According to PBEsol, AgBaLaS₂Se [#63] has an energy of formation of -1.68 eV per atom. At the PBEsol level, AsEr₂O₂ [#139] shows a density of states within about 0.2 eV of the Fermi level of 2.071 states/eV per atom, a spin polarisation near the Fermi level of -92.46 % and a largest spin moment on one atom of 2.789 μB. At the vdW-DF-cx level, cubic antiperovskite Mg₃NSb (-1.6% isotropic strain within the (001) plane) shows a volume of 16.6 Å³ per atom. According to HSE06, ScMoV4 [F-43m] (on the lattice of ScMoCr4) (remark: without LO-TO splitting) has a top optical phonon of 366 cm⁻¹. According to r²SCAN+D3(BJ), BiIZn [#63] (in the ZnSbI lattice) has a mean distance to the nearest neighbour of 2.647 Å and a mean distance from the Bi site to its 4 nearest neighbours of 2.790 Å. According to optPBE-vdW, SSe₃Sr₄ [#166] has an energy of formation of -2.22 eV per atom. According to HISS+SOC, NaAg4Cl5 [I4/mmm] (+0.75% uniaxial strain along [001]) has a computed smallest direct gap of 4.651 eV, an energy relative to the unstrained cell of 0.146 meV/atom and a uniaxial stress, positive in tension of 0.278 GPa. According to r2SCAN, Ir2CuAl4 [R-3m] (+2.25% shear strain between [1-100] and [11-20]) has a lowest optical phonon at the zone centre (negative if imaginary) of 71.59 cm⁻¹. According to revPBE0, Ca₃Hf₂O₇ [#139] has a volume of 14.1 Å³ per atom. According to mBEEF, BaCaCdAs2 [Cmc21] has a hole mass (harmonic mean over directions) of 0.380 m_e. At the PBEsol level, Al₃CuGaInO₈ [#160] (remark: without LO-TO splitting) shows a top optical phonon of 750 cm⁻¹. According to r2SCAN, Al₃Rh [#63] has a bulk modulus of 145 GPa. At the PET-MAD-S 1.6 (machine-learned potential) level, Pb₂S₃Se₂Zn₃ [#160] (remark: without LO-TO splitting) shows a top optical phonon of 294 cm⁻¹. At the r2SCAN level, CaZr2Ni2 [I4/mmm] (on the lattice of CaZr2Ir2) shows a density of states within about 0.2 eV of the Fermi level of 0.703 states/eV per atom. According to OFR2, Mo₃Ti [#123] has an energy of formation of -0.10 eV per atom. At the PET-MAD-S 1.6 (machine-learned potential) level, CuGa₃Sb₂Te₂ [#115] shows a volume of 28.2 Å³ per atom. According to r2SCAN, LaRh₂Zn₄ [#139] has a resistivity at 300 K of 30.5 μΩ cm. According to LDA, MgHgC4N4S4 [I-4] (on the lattice of CdHgC4N4S4) (remark: doubtful: it relaxed to a cell whose proportions differ from the given one's by over 8%) has a computed band gap of 2.44 eV. At the PET-OMat-S (machine-learned potential) level, Ti3MoRu2 [P4/mmm] shows a bulk modulus of 195 GPa. At the r2SCAN level, Cu₃SSe₂TaTe [#8] shows an energy of formation of -0.57 eV per atom. At the HSE06 level, CaF₆InNa [#143] shows a computed band gap of 6.80 eV. At the LDA (VWN) level, Mo₃NbS₂Se₆ [#156] shows a density of states within about 0.4 eV of the Fermi level of 0.223 states/eV per atom. According to PET-OMat-S+D3(BJ) (machine-learned potential), AlGa₂Te₃ [#12] (+2.4% [010] uniaxial strain) has an energy relative to the unstrained cell of 3.011 meV/atom and a uniaxial stress, positive in tension of 1.313 GPa. According to DD-RSH-CAM, Cl₄SSc₄Se₃ [#42] (+2% isotropic strain within the (001) plane) has a computed band gap of 3.27 eV. At the r2SCAN level, BiI₃Mg₃ [#6] shows a mean electron mass of 0.22 electron masses. At the PBEsol level, KRbMg3GeP4 [P2] (-2.4% uniaxial strain along [001]) shows a lowest optical phonon at the zone centre (negative if imaginary) of 58.12 cm⁻¹. At the MACE-MPA-0+D3(BJ) (machine-learned potential) level, La₂O₆PdZn [#148] shows a lowest optical phonon at the zone centre (negative if imaginary) of 43.08 cm⁻¹. According to r2SCAN, L12 Pt₃Ti [#221] (P = 4 GPa) has a computed band gap of 0.00 eV. According to PBEsol, Br₆HgRbSc [#149] (remark: doubtful) has a hole mass (harmonic mean over directions) of 2.900 m_e. According to vdW-DF3-opt1, SrPdMg [P-6m2] (on the lattice of SrPdIn) has a density of states within about 0.2 eV of the Fermi level of 0.437 states/eV per atom and a mean Fermi velocity of 6.355 10⁵ m/s. According to r2SCAN, CoRuTa₄ [#97] has an energy of formation of -0.15 eV per atom. At the MACE-MPA-0 (machine-learned potential) level, Co₃Ni₂Rh [#123] shows a lowest optical phonon at the zone centre (negative if imaginary) of 97.95 cm⁻¹.